Computed values

Q: What does PBE give for Al2AsP in P21/m?
A: The direction-averaged hole mass mh (harmonic mean) is 0.263 m_0.

Task: estimate the mBJ result for rhombohedral MgZnGe₂O₆ in No. 146 (under uniaxial strain of -2.4% in the [112̄0] direction).
Answer: direction-averaged hole mass mh (harmonic mean) 2.250 m_0

Task: estimate the PBEsol result for tetragonal HfTiO₄ in No. 119.
Answer: direction-averaged hole mass mh (harmonic mean) 2.435 m_0

Q: What does PBE+D3(BJ) give for triclinic SnSeS in No. 1 (+1% biaxial strain parallel to (001))?
A: The direction-averaged hole mass mh (harmonic mean) is 0.620 m_0, the strain-induced change in total energy is 1.803 meV atom⁻¹ and the mean in-plane stress σ∥ (positive = tensile) is 1.206 GPa.

Task: estimate the PBEsol result for monoclinic CsRb₃Se₆ in No. 8 (-3% biaxial strain parallel to (001)).
Answer: direction-averaged hole mass mh (harmonic mean) 1.292 m_0, strain-induced change in total energy 6.637 meV atom⁻¹ and mean in-plane stress σ∥ (positive = tensile) -1.062 GPa

Task: estimate the RPBE result for LuSi2NbO8 in I-4m2.
Answer: direction-averaged hole mass mh (harmonic mean) 3.575 m_0

Q: What does PBEsol give for monoclinic Al₂Ga₂SiO₈ in No. 12?
A: The direction-averaged hole mass mh (harmonic mean) is 3.304 m_0.

Q: What does PBEsol give for β-Cu₂HgI₄?
A: The direction-averaged hole mass mh (harmonic mean) is 0.366 m_0.

Q: What does revPBE give for ScYTa2O8 in C2?
A: The direction-averaged hole mass mh (harmonic mean) is 2.132 m_0.

Q: What does GFN1-xTB (tight binding) give for β-Si₃N₄ (under uniaxial strain of -0.75% in the [0001] direction)?
A: The direction-averaged hole mass mh (harmonic mean) is 1.719 m_0, the strain-induced change in total energy is 0.653 meV atom⁻¹ and the uniaxial stress σ (positive in tension) is -2.468 GPa.

Q: What does PBE give for BaSrZrTiO6 in P4/n (remark: doubtful)?
A: The direction-averaged hole mass mh (harmonic mean) is 1.437 m_0.

Task: estimate the r2SCAN result for trigonal Zn₂SSe in No. 156 (-3.6% biaxial strain parallel to (0001)).
Answer: direction-averaged hole mass mh (harmonic mean) 0.370 m_0, strain-induced change in total energy 27.30 meV atom⁻¹ and mean in-plane stress σ∥ (positive = tensile) -5.925 GPa

Q: What does PBEsol give for tetragonal SiS₂?
A: The direction-averaged hole mass mh (harmonic mean) is 1.026 m_0.

Q: What does PBE+D3(BJ) give for trigonal In₄Se₃S in No. 156?
A: The direction-averaged hole mass mh (harmonic mean) is 0.142 m_0, the shear modulus (VRH average) is 15.27 GPa, the E_VRH is 38.66 GPa, the elastic stiffness constant C11 is 65.20 GPa and the elastic stiffness constant C12 is 22.78 GPa.

Task: estimate the GLLB-SC result for CaCl2-type CaBr₂ (under uniaxial strain of -0.5% in the [010] direction).
Answer: direction-averaged hole mass mh (harmonic mean) 1.032 m_0

Q: What does r2SCAN give for monoclinic MgZnSi₂O₆ in No. 15 (remark: doubtful)?
A: The direction-averaged hole mass mh (harmonic mean) is 4.766 m_0.

Q: What does r2SCAN give for monoclinic LaAlTa₂O₈ in No. 5 ((100) in-plane biaxial strain of +2%, no out-of-plane cell relaxation) (remark: doubtful)?
A: The direction-averaged hole mass mh (harmonic mean) is 2.932 m_0.

Q: What does r2SCAN give for BaSrHfSnO6 in Pmmm (-0.8% uniaxial strain along [010]) (remark: doubtful)?
A: The direction-averaged hole mass mh (harmonic mean) is 1.201 m_0.

Q: What does r2SCAN give for Ruddlesden-Popper Ba₃Zr₂S₇ in No. 139?
A: The direction-averaged hole mass mh (harmonic mean) is 0.797 m_0.

Q: What does PW91 give for orthorhombic Sc₂In₃Al₃N₈ in No. 35?
A: The direction-averaged hole mass mh (harmonic mean) is 0.855 m_0.

Q: What does LDA give for Pb2BiTaO6 in Fm-3m?
A: The direction-averaged hole mass mh (harmonic mean) is 0.324 m_0.

Q: What does PBEsol give for monoclinic GaAl₄As₅ in No. 8 (under uniaxial strain of -2% in the [001] direction)?
A: The direction-averaged hole mass mh (harmonic mean) is 0.213 m_0, the strain-induced change in total energy is 3.615 meV atom⁻¹ and the uniaxial stress σ (positive in tension) is -2.499 GPa.

Task: estimate the BLYP result for trigonal InGaAlP₃ in No. 156.
Answer: direction-averaged hole mass mh (harmonic mean) 0.195 m_0

Q: What does r2SCAN give for CO2 in P6222 (at 12 GPa) (remark: doubtful)?
A: The direction-averaged hole mass mh (harmonic mean) is 1.571 m_0.